{"compound": "tetragonal EuAgGa3", "space_group": "I4mm, tetragonal", "method": "DFT (PBEsol)", "remark": "not the ground state", "magnetic moment per atom [μB per atom]": 1.4}
{"compound": "rhombohedral Ni4GeS4Se", "space_group": "R3m, rhombohedral", "method": "r2SCAN meta-GGA", "formation energy [eV atom⁻¹]": -0.2}
{"compound": "orthorhombic Sr4AuZn3", "space_group": "Pmm2, orthorhombic", "method": "AM05", "electronic density of states near the Fermi level (within about 0.2 eV) [states/eV per atom]": 0.777}
{"compound": "Sc5In4Ge", "space_group": "P4/mmm", "system": "-1.5% biaxial strain in the (110) plane", "method": "r2SCAN meta-GGA", "mean atomic volume [Å3/atom]": 21}
{"compound": "rhombohedral HfInS2", "space_group": "R-3m, rhombohedral", "method": "WC", "remark": "doubtful: it includes the strain energy of another functional's geometry", "formation energy [eV atom⁻¹]": -1.2}
{"compound": "monoclinic MnGeSe4", "space_group": "C2/m, monoclinic", "system": "ferromagnetic (110) planes stacked antiferromagnetically", "method": "rVV10", "mean atomic volume [Å3/atom]": 22}
{"compound": "tetragonal SmHfSi", "space_group": "I4/mmm, tetragonal", "method": "SevenNet-l3i5 (machine-learned potential)", "GH [GPa]": 29.16, "E_VRH [GPa]": 78.06, "elastic constant C11 [GPa]": 109.3, "elastic constant C12 [GPa]": 79.25, "elastic constant C13 [GPa]": 51.71, "elastic constant C33 [GPa]": 140.3}
{"compound": "GdSbO4", "space_group": "P2/c", "method": "HSE12s", "mean atomic volume [Å3/atom]": 13}
{"compound": "SnBr2I2", "space_group": "C2/c", "system": "at 1.5 GPa", "method": "r²SCAN+D3(BJ)", "longest center-to-vertex distance in the Sn coordination polyhedron [Å]": 2.658, "relative change in volume ΔV/V0 [%]": -12.54}
{"compound": "orthorhombic K2PdS2", "space_group": "Pbam, orthorhombic", "method": "LDA (VWN)", "directional harmonic mean hole mass ⟨1/mh*⟩⁻¹ [m_e]": 1.311}
{"compound": "rhombohedral Co2BiSbO6", "space_group": "R-3, rhombohedral", "system": "FM state", "method": "DFT (PBEsol)", "mean atomic volume [Å3/atom]": 13}
{"compound": "tetragonal CuNb2Sb3", "space_group": "P-4m2, tetragonal", "method": "DFT (PBEsol)", "elastic constant C33 [GPa]": 247.7, "elastic constant C44 [GPa]": 86.66, "ν (Hill average)": 0.246, "longitudinal sound speed in the polycrystalline material [km/s]": 5.274, "vt (polycrystal) [km/s]": 3.059, "elastic Debye temperature θD [K]": 376.7}
{"compound": "2H-CuAlO2", "system": "+0.8% [11-20] uniaxial strain", "method": "r2SCAN meta-GGA", "electron effective mass [m_e]": 0.72}
{"compound": "cubic Rb2TaBr6", "space_group": "Fm-3m, cubic", "method": "DFT (PBEsol)", "remark": "without LO-TO splitting", "highest optical phonon frequency at Γ [1/cm]": 211}
{"compound": "tetragonal TiFe2Cd", "space_group": "P4/mmm, tetragonal", "method": "MS1", "remark": "doubtful", "electronic density of states near the Fermi level (within about 0.2 eV) [states/eV per atom]": 0.591, "mean Fermi velocity ⟨vF⟩ [10⁵ m/s]": 3.751, "spin polarization around the Fermi energy [%]": -37.34, "maximum spin magnetic moment on a single atom [μ_B]": 2.278}
{"compound": "triclinic ZnInGaSe3Te", "space_group": "P1, triclinic", "system": "P1 ordered phase, 50% dissimilar pairs", "method": "r²SCANh", "remark": "doubtful: it includes the strain energy of another functional's geometry", "total energy with respect to the P1 configuration with 100% unlike-atom pairs [meV per atom]": 11.65}
{"compound": "Cd7HgS7Se", "space_group": "R3m", "system": "+2% uniaxial strain along [0001], other dimensions held", "method": "HSE06 hybrid DFT", "theoretical band gap [eV]": 1.0}
{"compound": "rhombohedral CoPd", "space_group": "R-3m, rhombohedral", "system": "at a pressure of 12 GPa", "measured": "CoPd (phase not stated) at ambient pressure: saturation moment per atom = 1.16 μB", "method": "MN15-L", "magnetic moment per atom [μB per atom]": 1.1}
{"compound": "trigonal NaCa3Ta2O9", "space_group": "P-3m1, trigonal", "system": "lattice fixed to that of NaBa3Ta2O9", "method": "r2SCAN meta-GGA", "avg. NN distance rNN [Å]": 2.133, "mean bond length between the Ca site and its 12 nearest neighbours [Å]": 2.968}
{"compound": "InGa3PSb3", "space_group": "Amm2", "system": "-1.5% biaxial strain in the (100) plane", "method": "PBE0", "remark": "doubtful", "imaginary part of the refractive index at 589 nm": 0.189}
{"compound": "rhombohedral ZrSHCl", "space_group": "R3m, rhombohedral", "method": "mTASK", "remark": "doubtful", "directional harmonic mean hole mass ⟨1/mh*⟩⁻¹ [m_e]": 0.878}
{"compound": "monoclinic Sr2PbB3P3O15", "space_group": "C2, monoclinic", "system": "+2% [100] uniaxial strain", "method": "HSEsol", "theoretical Eg^dir [eV]": 6.709}
{"compound": "rhombohedral ordered Mg0.4Hg0.4Zn0.2Te", "space_group": "R3m, rhombohedral", "method": "HSE06 hybrid DFT", "mean atomic volume [Å3/atom]": 33}
{"compound": "monoclinic FeOCl", "space_group": "P2/c, monoclinic", "system": "lattice fixed to that of FeOBr", "method": "rVV10+SOC", "magnetic moment per atom [μB per atom]": 0.0}
{"compound": "tetragonal RbBaTeF", "space_group": "P4/nmm, tetragonal", "method": "DFT (PBEsol)", "mean atomic volume [Å3/atom]": 31}
{"compound": "orthorhombic AgTiSnS4", "space_group": "Imma, orthorhombic", "system": "+2% [001] uniaxial strain", "method": "DFT (PBEsol)", "electronic density of states near the Fermi level (within about 0.4 eV) [states/eV per atom]": 0.323, "E(ε) − E(0) [meV per atom]": 1.400, "σ (uniaxial, tension positive) [GPa]": 1.144}
{"compound": "cubic Pb7SnS8", "space_group": "Fm-3m, cubic", "method": "r2SCAN meta-GGA", "cell parameter a [Å]": 11.91, "mass per unit volume [g/cm^3]": 7.173, "avg. NN distance rNN [Å]": 2.966}
{"compound": "trigonal Hg2MgSSe2", "space_group": "P-3m1, trigonal", "method": "PET-MAD-S 1.6 (machine-learned potential)", "lowest zone-center optical phonon frequency (negative if imaginary) [1/cm]": -104.9}
{"compound": "rhombohedral InGa2B2Sb5", "space_group": "R3m, rhombohedral", "method": "r2SCAN meta-GGA", "cell parameter a [Å]": 4.141, "unit cell dimension c [Å]": 51.84, "mass per unit volume [g/cm^3]": 5.725, "avg. NN distance rNN [Å]": 2.460}
{"compound": "orthorhombic ordered Zn0.25Hg0.75S0.25Te0.75", "space_group": "Pmm2, orthorhombic", "method": "PET-OMAD-S (machine-learned potential)", "mean atomic volume [Å3/atom]": 30}
{"compound": "tetragonal Au2SnSb", "space_group": "P4/mmm, tetragonal", "system": "+1.6% [110] uniaxial strain", "method": "revTPSS", "mean atomic volume [Å3/atom]": 23}
{"compound": "InAlCl6", "space_group": "C2", "method": "rev-vdW-DF2", "directional harmonic mean hole mass ⟨1/mh*⟩⁻¹ [m_e]": 2.068, "GH [GPa]": 10.35, "E_VRH [GPa]": 26.38, "median energy of optical excitations [eV]": 8.897, "ν (Hill average)": 0.274}